According to r²SCAN, Au1 Bi4 Pd5 (space group Immm) (under 8 GPa pressure) has a calculated energy gap of 0.0 eV.

According to r²SCAN, As1 Au2 Cu1 (space group P4/mmm) has a DOS within ~0.2 eV of EF of 0.312 states/eV per atom.

According to r²SCAN, Ag8 V1 (space group I4/mmm) has a magnetic moment per atom of 0.4 μB/atom.

At the ωB97X level, As1 Mg1 P1 Si1 (space group P1) (ordering with P1 symmetry, 58% of pairs unlike) (remark: doubtful: it includes the strain energy of another functional's geometry) shows a total energy with respect to the I212121-ordered phase of -0.513 meV/atom.

According to rev-vdW-DF2, Cs3 I4 Rb1 (space group Im-3m) has a mean atomic volume of 47 Å^3/atom.

According to PET-OMat-S (machine-learned potential), Mn2V3Pt2Ni3 (space group P4/mmm) has a ΔEf of -0.2 eV per atom.

According to PBEsol, CdGaSbS (space group R3m) (+3% biaxial strain in the (11-20) plane) has a strain energy of 14.79 meV/atom and a mean in-plane stress (negative in compression) of 3.036 GPa.

At the HSE06 level, Ge1 O6 Ta1 Y1 (space group P312) (-3% equibiaxial strain in (0001), other strain components zero) (remark: doubtful) shows an average electron effective mass of 0.75 m_0.